Relaxed structures from a DFT study of Pd on C's site in C (Fd-3m)

They can include metastable forms and reference structures, such as a clean host or a free molecule. Learned potentials proposed many of the starting structures, and made any amorphous part.

A periodic cell (C215Pd, charge +2), relaxed in HSE06:
216
Lattice="0 0 10.6793 0 -10.6793 0 10.6793 0 0" pbc="T T T"
C 0.439 -10.228 0.437
C 4.005 -10.23 0.442
C 7.564 -10.232 0.445
C 5.787 -8.455 0.445
C 9.343 -8.453 0.443
C 2.223 -8.448 0.438
C 0.443 -6.674 0.445
C 4.007 -6.681 0.438
C 7.566 -6.676 0.443
C 2.225 -4.899 0.442
C 5.791 -4.901 0.437
C 9.345 -4.897 0.445
C 0.441 -3.115 0.442
C 4.008 -3.118 0.439
C 7.571 -3.117 0.438
C 2.222 -1.332 0.439
C 5.789 -1.335 0.442
C 9.338 -1.333 0.438
C 3.115 -9.33 1.321
C 6.675 -9.344 1.334
C 10.231 -9.341 1.331
C 1.332 -7.562 1.331
C 4.897 -7.567 1.331
C 8.454 -7.564 1.333
C 3.115 -5.799 1.321
C 6.678 -5.788 1.331
C 10.234 -5.785 1.334
C 1.333 -4.007 1.331
C 4.903 -4.013 1.319
C 8.457 -4.007 1.331
C 3.115 -2.225 1.324
C 6.689 -2.225 1.321
C 10.22 -2.225 1.321
C 1.326 -0.436 1.319
C 4.897 -0.443 1.331
C 8.452 -0.442 1.331
C 2.212 -10.2 2.191
C 5.785 -10.234 2.225
C 9.336 -10.228 2.219
C 4.005 -8.451 2.221
C 7.564 -8.455 2.223
C 0.439 -8.446 2.219
C 2.225 -6.678 2.221
C 5.791 -6.683 2.219
C 9.345 -6.674 2.223
C 0.445 -4.895 2.225
C 4.017 -4.929 2.191
C 7.573 -4.901 2.219
C 2.227 -3.112 2.208
C 5.819 -3.127 2.191
C 9.341 -3.115 2.221
C 0.411 -1.322 2.191
C 4.002 -1.337 2.208
C 7.568 -1.335 2.221
C 1.326 -9.328 3.106
C 4.897 -9.34 3.113
C 8.452 -9.341 3.112
C 3.115 -7.564 3.111
C 6.678 -7.567 3.112
C 10.231 -7.562 3.112
C 1.333 -5.789 3.113
C 4.903 -5.801 3.106
C 8.457 -5.788 3.112
C 3.123 -4.042 3.078
C 6.691 -4.013 3.106
C 10.23 -4.007 3.113
C 1.298 -2.216 3.078
C 4.932 -2.233 3.078
C 8.454 -2.225 3.111
C 3.106 -0.408 3.078
C 6.679 -0.443 3.113
C 10.218 -0.436 3.106
C 4.181 -3.291 3.828
C 2.049 -1.159 3.828
C 0.411 -10.2 3.992
C 4.002 -10.218 4.007
C 7.568 -10.23 4.004
C 5.789 -8.451 4.004
C 2.222 -8.448 4.002
C 9.338 -8.448 4.003
C 0.441 -6.678 4.004
C 4.008 -6.681 4.002
C 7.571 -6.681 4.003
C 2.227 -4.911 4.007
C 5.819 -4.929 3.992
C 9.341 -4.899 4.004
C 0.429 -3.112 4.007
C 7.571 -3.118 4.002
C 5.801 -1.337 4.007
C 9.338 -1.332 4.002
C 3.115 -9.334 4.895
C 6.689 -9.33 4.895
C 10.22 -9.33 4.895
C 1.332 -7.565 4.895
C 4.898 -7.564 4.895
C 8.454 -7.564 4.895
C 3.115 -5.795 4.895
C 6.689 -5.799 4.895
C 10.22 -5.799 4.895
C 1.298 -4.042 4.903
C 4.932 -4.042 4.886
C 8.454 -4.008 4.895
Pd 3.115 -2.225 4.895
C 6.685 -2.225 4.895
C 10.224 -2.225 4.895
C 1.298 -0.408 4.886
C 4.932 -0.408 4.903
C 8.454 -0.442 4.895
C 2.227 -10.218 5.782
C 5.819 -10.2 5.797
C 9.341 -10.23 5.785
C 0.441 -8.451 5.785
C 4.008 -8.448 5.787
C 7.571 -8.448 5.787
C 2.222 -6.681 5.787
C 5.789 -6.678 5.785
C 9.338 -6.681 5.787
C 0.411 -4.929 5.797
C 4.002 -4.911 5.782
C 7.568 -4.899 5.785
C 5.801 -3.112 5.782
C 9.338 -3.118 5.787
C 0.429 -1.337 5.782
C 7.571 -1.332 5.787
C 2.049 -3.291 5.961
C 4.181 -1.159 5.961
C 1.333 -9.34 6.677
C 4.903 -9.328 6.683
C 8.457 -9.341 6.677
C 3.115 -7.565 6.678
C 6.678 -7.562 6.677
C 10.231 -7.567 6.677
C 1.326 -5.801 6.683
C 4.897 -5.789 6.677
C 8.452 -5.788 6.677
C 3.106 -4.042 6.711
C 6.679 -4.007 6.677
C 10.218 -4.013 6.683
C 1.298 -2.233 6.711
C 4.932 -2.216 6.711
C 8.454 -2.225 6.678
C 3.123 -0.408 6.711
C 6.691 -0.436 6.683
C 10.23 -0.443 6.677
C 0.445 -10.234 7.565
C 4.017 -10.2 7.599
C 7.573 -10.228 7.571
C 2.225 -8.451 7.568
C 9.345 -8.455 7.566
C 5.791 -8.446 7.571
C 0.439 -6.683 7.571
C 4.005 -6.678 7.568
C 7.564 -6.674 7.566
C 2.212 -4.929 7.599
C 5.785 -4.895 7.565
C 9.336 -4.901 7.571
C 0.411 -3.127 7.599
C 4.002 -3.112 7.581
C 7.568 -3.115 7.568
C 2.227 -1.337 7.581
C 5.819 -1.322 7.599
C 9.341 -1.335 7.568
C 3.115 -9.33 8.469
C 6.678 -9.341 8.458
C 10.234 -9.344 8.455
C 1.332 -7.567 8.458
C 4.897 -7.562 8.458
C 8.455 -7.564 8.456
C 3.115 -5.799 8.469
C 6.675 -5.785 8.455
C 10.231 -5.788 8.458
C 1.326 -4.013 8.471
C 4.897 -4.007 8.459
C 8.452 -4.007 8.458
C 3.115 -2.225 8.465
C 6.689 -2.225 8.469
C 10.22 -2.225 8.469
C 1.333 -0.443 8.459
C 4.903 -0.436 8.471
C 8.457 -0.442 8.458
C 2.225 -10.23 9.347
C 9.345 -10.232 9.344
C 0.443 -8.455 9.344
C 7.566 -8.453 9.346
C 5.787 -6.674 9.344
C 9.343 -6.676 9.346
C 4.005 -4.899 9.347
C 7.564 -4.897 9.344
C 5.789 -3.115 9.347
C 0.441 -1.335 9.347
C 5.791 -10.228 9.353
C 4.007 -8.448 9.351
C 2.223 -6.681 9.351
C 0.439 -4.901 9.353
C 2.222 -3.118 9.351
C 9.338 -3.117 9.351
C 4.008 -1.332 9.351
C 7.571 -1.333 9.351
C 1.332 -9.341 10.232
C 4.897 -9.341 10.237
C 8.455 -9.343 10.234
C 3.115 -7.564 10.234
C 6.676 -7.564 10.234
C 10.233 -7.564 10.234
C 1.332 -5.788 10.237
C 4.897 -5.788 10.232
C 8.454 -5.786 10.234
C 3.115 -4.008 10.234
C 6.678 -4.007 10.232
C 10.231 -4.007 10.237
C 1.332 -2.225 10.234
C 4.898 -2.225 10.234
C 8.454 -2.225 10.234
C 3.115 -0.442 10.234
C 6.678 -0.442 10.237
C 10.231 -0.442 10.232

A periodic cell (C215Pd, charge +2), relaxed in HSE06:
216
Lattice="0 0 10.6793 0 -10.6793 0 10.6793 0 0" pbc="T T T"
C 4.182 -6.852 0.267
C 2.049 -4.719 0.267
C 0.442 -10.238 0.443
C 4.008 -10.241 0.44
C 7.572 -10.242 0.441
C 2.228 -8.472 0.446
C 5.82 -8.489 0.431
C 9.342 -8.459 0.443
C 0.429 -6.673 0.446
C 7.571 -6.678 0.44
C 5.802 -4.898 0.446
C 9.339 -4.893 0.44
C 0.411 -3.081 0.431
C 4.003 -3.099 0.446
C 7.568 -3.112 0.443
C 2.223 -1.329 0.44
C 5.789 -1.333 0.443
C 9.339 -1.329 0.441
C 3.116 -9.356 1.333
C 6.689 -9.359 1.333
C 10.221 -9.359 1.333
C 1.299 -7.602 1.342
C 4.932 -7.602 1.325
C 8.455 -7.569 1.333
Pd 3.116 -5.785 1.333
C 6.686 -5.785 1.333
C 10.225 -5.785 1.333
C 1.299 -3.969 1.325
C 4.932 -3.969 1.342
C 8.455 -4.002 1.333
C 3.116 -2.215 1.333
C 6.689 -2.211 1.333
C 10.221 -2.211 1.333
C 1.332 -0.446 1.333
C 4.899 -0.446 1.333
C 8.455 -0.446 1.333
C 2.223 -10.241 2.226
C 5.789 -10.238 2.224
C 9.339 -10.242 2.225
C 0.411 -8.489 2.236
C 4.003 -8.472 2.221
C 7.568 -8.459 2.224
C 5.802 -6.673 2.221
C 9.339 -6.678 2.226
C 0.429 -4.898 2.221
C 7.571 -4.893 2.226
C 2.228 -3.099 2.221
C 5.82 -3.081 2.236
C 9.342 -3.112 2.224
C 0.442 -1.333 2.224
C 4.008 -1.329 2.226
C 7.572 -1.329 2.225
C 2.049 -6.852 2.4
C 4.182 -4.719 2.4
C 1.327 -9.361 3.122
C 4.898 -9.349 3.115
C 8.453 -9.349 3.116
C 6.68 -7.567 3.115
C 10.219 -7.574 3.122
C 8.455 -5.785 3.116
C 6.692 -3.997 3.122
C 10.231 -4.003 3.115
C 1.333 -2.221 3.115
C 4.904 -2.209 3.122
C 8.458 -2.222 3.116
C 3.116 -0.446 3.116
C 6.679 -0.443 3.116
C 10.231 -0.448 3.116
C 3.107 -7.602 3.15
C 1.299 -5.794 3.15
C 4.932 -5.777 3.15
C 3.124 -3.969 3.15
C 0.44 -10.243 4.009
C 4.006 -10.238 4.007
C 7.565 -10.235 4.005
C 2.213 -8.489 4.037
C 5.785 -8.455 4.003
C 9.337 -8.461 4.009
C 0.411 -6.688 4.037
C 4.003 -6.673 4.02
C 7.568 -6.676 4.007
C 2.228 -4.898 4.02
C 5.82 -4.883 4.037
C 9.342 -4.895 4.007
C 0.446 -3.115 4.003
C 4.018 -3.081 4.037
C 7.574 -3.109 4.009
C 2.225 -1.333 4.007
C 5.792 -1.327 4.009
C 9.345 -1.336 4.005
C 3.116 -9.359 4.907
C 6.676 -9.346 4.894
C 10.231 -9.349 4.897
C 1.327 -7.574 4.909
C 4.898 -7.567 4.897
C 8.453 -7.568 4.897
C 3.116 -5.785 4.904
C 6.689 -5.785 4.907
C 10.221 -5.785 4.907
C 1.333 -4.003 4.897
C 4.904 -3.997 4.909
C 8.458 -4.003 4.897
C 3.115 -2.211 4.907
C 6.679 -2.222 4.897
C 10.235 -2.225 4.894
C 1.333 -0.448 4.897
C 4.898 -0.443 4.897
C 8.455 -0.446 4.895
C 2.224 -10.242 5.789
C 5.787 -10.235 5.783
C 9.343 -10.237 5.785
C 0.44 -8.461 5.791
C 4.006 -8.459 5.786
C 7.565 -8.457 5.783
C 2.223 -6.678 5.789
C 5.789 -6.676 5.786
C 9.339 -6.677 5.789
C 0.442 -4.895 5.786
C 4.008 -4.893 5.789
C 7.572 -4.893 5.789
C 2.225 -3.112 5.786
C 5.792 -3.109 5.791
C 9.345 -3.114 5.783
C 0.444 -1.336 5.783
C 4.007 -1.329 5.789
C 7.567 -1.334 5.785
C 1.333 -9.349 6.675
C 4.898 -9.349 6.671
C 8.455 -9.347 6.673
C 3.116 -7.569 6.673
C 6.679 -7.568 6.671
C 10.231 -7.568 6.675
C 1.332 -5.785 6.673
C 4.899 -5.785 6.673
C 8.455 -5.785 6.673
C 3.116 -4.002 6.673
C 6.679 -4.003 6.675
C 10.231 -4.003 6.671
C 1.333 -2.222 6.671
C 4.898 -2.222 6.675
C 8.455 -2.224 6.673
C 3.116 -0.446 6.673
C 6.677 -0.446 6.673
C 10.234 -0.446 6.673
C 0.444 -10.235 7.563
C 4.007 -10.242 7.556
C 7.567 -10.237 7.561
C 2.225 -8.459 7.56
C 5.792 -8.461 7.555
C 9.345 -8.457 7.563
C 0.442 -6.676 7.56
C 4.008 -6.678 7.557
C 7.572 -6.677 7.556
C 2.223 -4.893 7.557
C 5.789 -4.895 7.56
C 9.339 -4.893 7.556
C 0.44 -3.109 7.555
C 4.006 -3.112 7.56
C 7.565 -3.114 7.563
C 2.224 -1.329 7.556
C 5.787 -1.336 7.563
C 9.343 -1.334 7.561
C 3.115 -9.359 8.439
C 6.679 -9.349 8.449
C 1.333 -7.567 8.449
C 4.904 -7.574 8.437
C 8.458 -7.568 8.449
C 3.116 -5.785 8.442
C 6.689 -5.785 8.439
C 10.221 -5.785 8.439
C 1.327 -3.997 8.437
C 4.898 -4.003 8.449
C 8.453 -4.003 8.449
C 3.116 -2.211 8.439
C 10.231 -2.222 8.449
C 1.333 -0.443 8.449
C 4.898 -0.448 8.449
C 10.235 -9.346 8.452
C 6.676 -2.225 8.452
C 8.455 -0.446 8.451
C 2.225 -10.238 9.339
C 5.792 -10.243 9.337
C 9.345 -10.235 9.341
C 0.446 -8.455 9.343
C 4.018 -8.489 9.309
C 7.574 -8.461 9.337
C 2.228 -6.673 9.326
C 5.82 -6.688 9.309
C 9.342 -6.676 9.339
C 0.411 -4.883 9.309
C 4.003 -4.898 9.326
C 7.568 -4.895 9.339
C 2.213 -3.081 9.309
C 5.785 -3.115 9.343
C 9.337 -3.109 9.337
C 0.44 -1.327 9.337
C 4.006 -1.333 9.339
C 7.565 -1.336 9.341
C 4.904 -9.361 10.224
C 1.333 -9.349 10.231
C 8.458 -9.349 10.23
C 3.124 -7.602 10.196
C 6.692 -7.574 10.224
C 10.231 -7.567 10.231
C 1.299 -5.777 10.196
C 4.932 -5.794 10.196
C 8.455 -5.785 10.229
C 3.107 -3.969 10.196
C 6.68 -4.003 10.231
C 10.219 -3.997 10.224
C 1.327 -2.209 10.224
C 4.898 -2.221 10.231
C 8.453 -2.222 10.23
C 3.116 -0.446 10.229
C 6.679 -0.448 10.23
C 10.231 -0.443 10.23

A periodic cell (C215Pd, charge +1, net moment 1 μB), relaxed in HSE06:
216
Lattice="0 0 10.6793 0 -10.6793 0 10.6793 0 0" pbc="T T T"
C 4.123 -6.843 0.276
C 2.057 -4.776 0.276
C 0.439 -10.241 0.441
C 4.005 -10.241 0.44
C 7.569 -10.24 0.442
C 2.22 -8.474 0.439
C 5.808 -8.482 0.435
C 9.338 -8.461 0.441
C 0.425 -6.68 0.439
C 7.566 -6.677 0.442
C 9.338 -4.894 0.44
C 0.417 -3.091 0.435
C 7.569 -3.11 0.444
C 2.222 -1.333 0.442
C 5.789 -1.331 0.444
C 9.339 -1.331 0.442
C 5.795 -4.895 0.451
C 4.005 -3.104 0.451
C 3.111 -9.355 1.33
C 6.684 -9.356 1.333
C 10.217 -9.362 1.332
C 1.289 -7.61 1.335
C 4.917 -7.598 1.321
C 8.452 -7.568 1.333
C 6.681 -5.784 1.335
C 10.224 -5.788 1.33
C 1.302 -3.983 1.321
C 8.455 -4.003 1.334
C 3.116 -2.218 1.335
C 6.699 -2.201 1.337
C 10.223 -2.215 1.333
C 1.331 -0.448 1.333
C 4.897 -0.444 1.334
C 8.456 -0.443 1.334
Pd 3.18 -5.719 1.4
C 4.952 -3.947 1.355
C 2.221 -10.241 2.224
C 5.787 -10.236 2.224
C 9.338 -10.241 2.224
C 0.408 -8.491 2.225
C 4 -8.469 2.219
C 7.565 -8.457 2.224
C 5.795 -6.668 2.224
C 9.338 -6.678 2.224
C 0.43 -4.9 2.219
C 7.571 -4.891 2.228
C 2.231 -3.104 2.224
C 5.834 -3.066 2.232
C 9.343 -3.112 2.224
C 0.442 -1.334 2.224
C 4.008 -1.328 2.228
C 7.576 -1.323 2.225
C 2.056 -6.843 2.343
C 4.254 -4.646 2.473
C 1.325 -9.359 3.117
C 4.895 -9.347 3.114
C 8.452 -9.347 3.115
C 3.101 -7.598 3.136
C 6.676 -7.565 3.115
C 10.219 -7.574 3.117
C 1.302 -5.798 3.136
C 8.455 -5.785 3.116
C 6.698 -3.993 3.126
C 10.232 -4.005 3.114
C 1.334 -2.223 3.115
C 4.907 -2.201 3.126
C 8.46 -2.22 3.117
C 3.114 -0.444 3.116
C 6.68 -0.439 3.117
C 10.232 -0.447 3.115
C 4.952 -5.764 3.171
C 3.136 -3.948 3.171
C 0.44 -10.241 4.007
C 4.005 -10.236 4.007
C 7.565 -10.232 4.005
C 2.216 -8.482 4.028
C 5.783 -8.453 4.003
C 9.337 -8.46 4.007
C 0.417 -6.684 4.028
C 4.005 -6.668 4.014
C 7.569 -6.674 4.009
C 2.231 -4.895 4.014
C 9.343 -4.895 4.007
C 0.446 -3.116 4.003
C 7.577 -3.107 4.011
C 2.225 -1.331 4.009
C 5.792 -1.323 4.011
C 9.346 -1.335 4.005
C 5.834 -4.887 4.053
C 4.013 -3.066 4.053
C 3.113 -9.356 4.904
C 6.674 -9.343 4.894
C 10.231 -9.348 4.895
C 1.328 -7.572 4.903
C 4.895 -7.565 4.896
C 8.453 -7.567 4.896
C 3.116 -5.784 4.9
C 6.699 -5.782 4.918
C 10.223 -5.786 4.904
C 1.334 -4.004 4.896
C 4.907 -3.993 4.917
C 8.46 -4.002 4.899
C 3.117 -2.201 4.918
C 6.68 -2.22 4.899
C 10.235 -2.225 4.894
C 1.332 -0.447 4.896
C 4.898 -0.439 4.899
C 8.455 -0.444 4.895
C 2.223 -10.24 5.788
C 5.786 -10.232 5.784
C 9.343 -10.236 5.784
C 0.439 -8.46 5.787
C 4.004 -8.457 5.785
C 7.564 -8.456 5.783
C 2.222 -6.677 5.785
C 5.789 -6.674 5.788
C 9.339 -6.677 5.788
C 0.442 -4.895 5.785
C 4.008 -4.891 5.79
C 7.576 -4.893 5.796
C 2.225 -3.11 5.788
C 5.792 -3.107 5.796
C 9.346 -3.113 5.784
C 0.444 -1.336 5.783
C 4.006 -1.323 5.796
C 7.567 -1.333 5.786
C 1.331 -9.349 6.673
C 4.896 -9.347 6.671
C 8.453 -9.346 6.673
C 3.113 -7.568 6.671
C 6.676 -7.567 6.672
C 10.23 -7.568 6.673
C 1.331 -5.786 6.671
C 4.897 -5.785 6.674
C 8.456 -5.785 6.675
C 3.114 -4.003 6.674
C 6.68 -4.002 6.679
C 10.232 -4.004 6.671
C 1.332 -2.223 6.672
C 4.898 -2.22 6.679
C 8.455 -2.224 6.674
C 3.115 -0.443 6.675
C 6.675 -0.444 6.674
C 10.233 -0.446 6.673
C 0.442 -10.236 7.562
C 4.004 -10.241 7.557
C 7.565 -10.236 7.562
C 2.222 -8.461 7.557
C 5.788 -8.46 7.557
C 9.343 -8.457 7.562
C 0.439 -6.677 7.557
C 4.005 -6.678 7.557
C 7.569 -6.677 7.558
C 2.221 -4.894 7.557
C 5.787 -4.895 7.562
C 9.338 -4.895 7.557
C 0.44 -3.112 7.557
C 4.005 -3.112 7.562
C 7.565 -3.113 7.566
C 2.223 -1.331 7.558
C 5.786 -1.335 7.566
C 9.343 -1.335 7.562
C 3.113 -9.362 8.436
C 1.33 -7.57 8.445
C 4.898 -7.574 8.439
C 8.453 -7.568 8.449
C 3.111 -5.788 8.443
C 6.684 -5.786 8.442
C 10.217 -5.786 8.436
C 1.325 -4.002 8.439
C 3.113 -2.215 8.442
C 1.331 -0.446 8.449
C 6.675 -9.348 8.45
C 10.232 -9.347 8.451
C 4.895 -4.005 8.451
C 8.452 -4.004 8.451
C 6.674 -2.225 8.455
C 10.231 -2.224 8.45
C 4.896 -0.447 8.451
C 8.453 -0.446 8.452
C 2.222 -10.241 9.337
C 5.788 -10.241 9.338
C 9.343 -10.236 9.341
C 0.441 -8.458 9.34
C 4.006 -8.491 9.307
C 7.568 -8.46 9.338
C 2.22 -6.68 9.324
C 5.808 -6.684 9.316
C 9.338 -6.677 9.337
C 0.408 -4.893 9.307
C 4 -4.9 9.329
C 7.565 -4.895 9.341
C 2.216 -3.091 9.316
C 5.783 -3.116 9.345
C 9.337 -3.112 9.338
C 0.439 -1.332 9.338
C 4.004 -1.334 9.341
C 7.564 -1.336 9.342
C 1.33 -9.353 10.228
C 4.898 -9.359 10.224
C 8.453 -9.349 10.23
C 3.116 -7.61 10.188
C 6.684 -7.572 10.226
C 10.225 -7.57 10.228
C 1.289 -5.784 10.188
C 4.917 -5.798 10.2
C 8.452 -5.786 10.23
C 3.101 -3.983 10.2
C 6.676 -4.004 10.233
C 10.219 -4.001 10.224
C 1.328 -2.216 10.226
C 4.895 -2.223 10.233
C 8.453 -2.223 10.231
C 3.113 -0.448 10.23
C 6.676 -0.447 10.231
C 10.23 -0.446 10.23

A periodic cell (C215Pd, net moment 2 μB), relaxed in HSE06:
216
Lattice="0 0 10.6793 0 -10.6793 0 10.6793 0 0" pbc="T T T"
C 2.041 -4.711 0.215
C 4.131 -6.801 0.317
C 0.44 -10.24 0.443
C 4.006 -10.238 0.443
C 7.568 -10.238 0.443
C 2.221 -8.468 0.448
C 5.808 -8.477 0.443
C 9.34 -8.46 0.443
C 0.435 -6.676 0.442
C 7.568 -6.676 0.443
C 5.799 -4.891 0.448
C 9.341 -4.894 0.439
C 0.413 -3.082 0.434
C 4.007 -3.104 0.442
C 7.571 -3.109 0.443
C 2.224 -1.332 0.439
C 5.791 -1.33 0.443
C 9.337 -1.328 0.442
C 3.114 -9.353 1.335
C 6.685 -9.355 1.334
C 10.213 -9.368 1.335
C 4.92 -7.59 1.328
C 8.454 -7.568 1.334
C 6.683 -5.784 1.335
C 10.23 -5.789 1.33
C 1.3 -3.969 1.305
C 8.457 -4.003 1.332
C 3.119 -2.22 1.33
C 6.698 -2.203 1.335
C 10.22 -2.21 1.329
C 1.333 -0.448 1.332
C 4.898 -0.444 1.334
C 8.454 -0.444 1.334
C 1.287 -7.621 1.352
Pd 3.064 -5.733 1.385
C 4.951 -3.957 1.352
C 2.223 -10.242 2.226
C 5.789 -10.237 2.225
C 9.335 -10.245 2.224
C 0.403 -8.501 2.225
C 4.001 -8.468 2.228
C 7.567 -8.458 2.225
C 5.799 -6.671 2.228
C 9.341 -6.679 2.225
C 0.439 -4.903 2.216
C 7.573 -4.892 2.226
C 2.233 -3.109 2.216
C 5.831 -3.073 2.225
C 9.345 -3.113 2.222
C 0.443 -1.335 2.222
C 4.01 -1.332 2.225
C 7.576 -1.326 2.224
C 2.041 -6.904 2.408
C 4.234 -4.711 2.408
C 1.326 -9.366 3.123
C 4.896 -9.349 3.116
C 8.452 -9.35 3.116
C 6.679 -7.566 3.116
C 10.219 -7.578 3.12
C 1.3 -5.814 3.149
C 8.457 -5.786 3.116
C 3.144 -3.969 3.149
C 6.696 -3.996 3.123
C 10.237 -4.008 3.111
C 1.338 -2.227 3.111
C 4.908 -2.209 3.12
C 8.46 -2.223 3.115
C 10.232 -0.451 3.115
C 3.117 -0.448 3.116
C 6.68 -0.443 3.116
C 3.097 -7.621 3.162
C 4.951 -5.766 3.162
C 0.441 -10.246 4.008
C 4.006 -10.24 4.009
C 7.565 -10.235 4.006
C 2.224 -8.501 4.046
C 5.785 -8.455 4.005
C 9.338 -8.462 4.009
C 0.413 -6.685 4.036
C 4.007 -6.676 4.014
C 7.571 -6.676 4.009
C 2.233 -4.903 4.009
C 5.831 -4.894 4.046
C 9.345 -4.897 4.006
C 0.449 -3.119 3.999
C 4.015 -3.082 4.036
C 7.576 -3.111 4.008
C 2.227 -1.335 4.006
C 5.792 -1.328 4.009
C 9.347 -1.337 4.004
C 3.114 -9.368 4.916
C 6.675 -9.345 4.895
C 10.232 -9.35 4.896
C 1.329 -7.578 4.91
C 4.897 -7.567 4.898
C 8.453 -7.569 4.898
C 3.119 -5.789 4.899
C 6.698 -5.783 4.916
C 10.22 -5.79 4.908
C 1.338 -4.008 4.892
C 4.908 -3.999 4.909
C 8.46 -4.004 4.896
C 3.12 -2.21 4.908
C 6.68 -2.223 4.896
C 10.237 -2.227 4.891
C 1.334 -0.451 4.896
C 4.899 -0.444 4.898
C 8.456 -0.446 4.894
C 2.225 -10.245 5.793
C 5.787 -10.234 5.785
C 9.344 -10.237 5.785
C 0.44 -8.462 5.791
C 4.006 -8.46 5.789
C 7.564 -8.456 5.785
C 2.224 -6.679 5.787
C 5.791 -6.676 5.789
C 9.337 -6.677 5.791
C 0.443 -4.897 5.783
C 4.01 -4.894 5.787
C 7.576 -4.895 5.793
C 2.227 -3.113 5.783
C 5.792 -3.11 5.791
C 9.347 -3.115 5.781
C 0.445 -1.337 5.781
C 4.007 -1.327 5.791
C 7.567 -1.334 5.785
C 1.333 -9.35 6.676
C 4.897 -9.346 6.675
C 8.454 -9.346 6.674
C 3.115 -7.568 6.674
C 6.677 -7.567 6.675
C 10.231 -7.569 6.675
C 1.333 -5.786 6.671
C 4.898 -5.785 6.674
C 8.454 -5.785 6.675
C 3.117 -4.003 6.671
C 6.68 -4.002 6.676
C 10.232 -4.004 6.668
C 1.334 -2.223 6.668
C 4.899 -2.221 6.675
C 8.456 -2.224 6.672
C 3.115 -0.444 6.675
C 6.677 -0.445 6.674
C 10.234 -0.446 6.672
C 0.443 -10.235 7.563
C 4.006 -10.238 7.56
C 7.565 -10.235 7.563
C 2.224 -8.458 7.561
C 5.788 -8.457 7.561
C 9.343 -8.456 7.564
C 0.44 -6.676 7.558
C 4.006 -6.676 7.56
C 7.569 -6.675 7.56
C 2.223 -4.892 7.556
C 5.789 -4.893 7.561
C 9.335 -4.895 7.553
C 0.441 -3.111 7.552
C 4.006 -3.109 7.558
C 7.565 -3.113 7.563
C 2.225 -1.326 7.553
C 5.787 -1.334 7.564
C 9.344 -1.334 7.561
C 3.115 -9.355 8.443
C 1.333 -7.566 8.449
C 4.899 -7.568 8.445
C 3.114 -5.784 8.445
C 6.685 -5.785 8.443
C 10.213 -5.783 8.43
C 1.326 -3.996 8.432
C 4.896 -4.003 8.449
C 8.452 -4.002 8.448
C 3.114 -2.203 8.43
C 10.232 -2.223 8.448
C 1.333 -0.443 8.448
C 6.676 -9.345 8.452
C 10.233 -9.345 8.453
C 8.454 -7.567 8.452
C 6.675 -2.224 8.453
C 4.897 -0.444 8.452
C 8.454 -0.445 8.452
C 2.224 -10.237 9.339
C 5.788 -10.237 9.341
C 9.343 -10.234 9.342
C 0.444 -8.455 9.343
C 4.006 -8.477 9.32
C 7.567 -8.457 9.341
C 2.221 -6.671 9.33
C 5.808 -6.675 9.32
C 9.34 -6.676 9.338
C 0.403 -4.894 9.297
C 4.001 -4.891 9.33
C 7.567 -4.893 9.339
C 2.224 -3.073 9.297
C 5.785 -3.114 9.343
C 9.338 -3.11 9.336
C 0.44 -1.328 9.336
C 4.006 -1.33 9.338
C 7.564 -1.334 9.342
C 4.899 -9.353 10.23
C 1.333 -9.349 10.232
C 8.454 -9.346 10.231
C 3.121 -7.59 10.208
C 6.683 -7.568 10.23
C 10.23 -7.567 10.231
C 1.287 -5.766 10.177
C 4.92 -5.791 10.208
C 8.454 -5.785 10.23
C 3.097 -3.957 10.177
C 6.68 -4.003 10.232
C 10.219 -3.999 10.22
C 1.329 -2.209 10.22
C 4.897 -2.221 10.231
C 8.453 -2.221 10.229
C 3.115 -0.444 10.23
C 6.677 -0.444 10.231
C 10.231 -0.444 10.229
